Computed values

CH$_{3}$CH$_{2}$CH* dissociation to CH$_{3}$CH$_{2}$C* + H* at the (110) surface of molybdenum by harmonic transition-state theory on optB88-vdW//rev-vdW-DF2 (remark: the same calculation in rev-vdW-DF2 missed its lab check on barriers) → log10(k$_{f}$/s⁻¹) at 200 °C 12.0, log10(k$_{f}$/s⁻¹) at 300 °C 12.3, log10(k$_{f}$/s⁻¹) at 400 °C 12.4, 300 °C reverse rate constant per site at unit coverages, log10(k/s⁻¹) 4.7
the reaction CH3C(O)2CHC(CH3)O* → CH3C(O)2CHC(CH2)O* + H* on Ru(10-11) by harmonic transition-state theory on r²SCAN+rVV10//rev-vdW-DF2 (remark: the same calculation in rev-vdW-DF2 missed its lab check on barriers) → log10(k$_{f}$/s⁻¹) at 200 °C 11.3, log10(k$_{f}$/s⁻¹) at 300 °C 11.6, log10(k$_{f}$/s⁻¹) at 400 °C 11.9, 300 °C reverse rate constant per site at unit coverages, log10(k/s⁻¹) 5.6